Simulation summary

At the HSE06-D3(BJ)//r²SCAN+rVV10 level, the etch step (*CH2)(*O)2SiF + HF(g) + NH3(g) → (*CH2)(*O)SiF2 + *OH + NH3(g) (HF breaking the Si-O back bond, with NH3 as the proton's relay; CH2 in place of one of the site's O neighbours) on α-cristobalite SiO2(101) surface with 4.9 single silanols/nm² (1.63 nm² supercell) (remark: not checked against measurements; a lower adsorbed state, with the proton already passed, may exist) shows a total adsorption energy of the two co-adsorbed reactants (negative for exothermic adsorption) of -1.47 eV.

According to rev-vdW-DF2//r²SCAN+rVV10, the etch step (*Si)2(*SiH)Si(NH2) + H2O(g) + H2O(g) → (*Si)(*SiH)Si(NH2)(OH) + *SiH + H2O(g) (H2O breaking the Si-Si back bond, with a second H2O as the proton's relay) on (2×1)-reconstructed Si(100) surface with one NH2/H pair on every dimer and all NH2 on the same side of the row (1.18 nm² supercell) (remark: not checked against measurements) has a total adsorption energy of the two co-adsorbed reactants (negative for exothermic adsorption) of -1.10 eV, a reaction energy from separated reactants to separated products of -0.32 eV, an energy of the separated products relative to the separated reactants for the best site found of -0.43 eV, a relative energy of the adsorbed product state (separated reactants = 0) of -0.78 eV and an E_des of the gaseous product of 0.45 eV.

According to HSE06-D3(BJ)//r²SCAN+rVV10, the etch step (*N)2(*NH)ZrF + HF(g) + H2O(g) → (*N)2ZrF2···*NH2 + H2O(g) (HF adding across the Zr-N back bond (to *NH), with H2O as the proton's relay; Zr in place of the reacting Si atom; the site also has a dative bond to *NH) on β-Si3N4(0001) (NH2: 6.0 nm⁻², NH: 6.0 nm⁻²) (1.50 nm² supercell) (remark: not checked against measurements) has a total adsorption energy of the two co-adsorbed reactants (negative for exothermic adsorption) of -1.17 eV, a reaction energy from separated reactants to separated products of -1.57 eV, a relative energy of the adsorbed product state (separated reactants = 0) of -1.84 eV and an E_des of the gaseous product of 0.27 eV.

At the HSE06-D3(BJ)//r²SCAN+rVV10 level, the etch step (*Ge)2(*GeH)Si(OH) + HF(g) + HF(g) → (*Ge)2(*GeH)SiF + HF(g) + H2O(g) (HF replacing OH, with a second HF as the proton's relay) on Si0.5Ge0.5(100) fully covered by OH–Si–Ge–H dimers, with the adsorbates on alternating sides of the row (Si site, starting coordination 1 O (1.66 Å) + 3 Ge (2.39, 2.39, 2.46 Å), rupture of the 1.66 Å bond, lateral cell area 1.22 nm²) (remark: not checked against measurements; one random arrangement of the alloy) shows a total adsorption energy of the two co-adsorbed reactants (negative for exothermic adsorption) of -1.13 eV, a reaction energy from separated reactants to separated products of -0.33 eV, a relative energy of the adsorbed product state (separated reactants = 0) of -1.17 eV and a ΔE_des for removal of both gas-phase products of 0.84 eV.